First-principles data

r2SCAN meta-GGA gives sigma-5 (210)[001] symmetric tilt grain boundary in fcc Au with F impurity (solute on the Au site 1.4 Å away from the interface plane, boundary area of 0.76 nm² per solute atom) (remark: this method missed its lab check) a dopant or impurity segregation energy, bulk Au substitutional site as zero (negative if trapped) of -0.13 eV.